Simulation summary

At the DFT (PBEsol) level, Ru on Si's site in NiSi (Pnma) (remark: not checked against measurements) shows a defect formation energy relative to the lowest-energy Ru site at the Ni-rich limit where a native defect becomes spontaneous of 1.28 eV, a defect formation energy relative to the lowest-energy Ru site at the Si-rich limit where a native defect becomes spontaneous of 5.41 eV and an E_f − E_f,min for Ru sites at mid-range chemical potentials of 3.35 eV.
At the RPBE level, ruthenium incorporated on the copper sublattice in AlCu (C2/m, no. 12) (Cu(4i) site with d_NN = 2.38 Å (to Al), cell angle β = 125°) (remark: not checked against measurements) shows a defect formation energy relative to the lowest-energy Ru site at the Cu-rich limit where a native defect becomes spontaneous of 0.04 eV, a defect formation energy relative to the lowest-energy Ru site at the Al-rich limit where a native defect becomes spontaneous of 0.04 eV and an E_f − E_f,min for Ru sites at mid-range chemical potentials of 0.04 eV.